Calculated properties

| formula | functional | surface energy γ [J/m²] |
|---|---|---|
| TiAl3-type VPt3(1 1 1) surface | r2SCAN | 2.1 |
| AlB2-type manganese diboride(11-23) surface | r2SCAN | 2.1 |